DFT results

1. monoclinic CuCPS (Pm): PBEsol volume 17.4 Å³ per atom